{"compound": "tetragonal CaGe3(101) surface", "space_group": "I4/mmm", "system": "12.6 Å thick layer", "method": "DFT (LDA)", "density of states within about 0.2 eV of the Fermi level [states/eV per atom]": 0.426}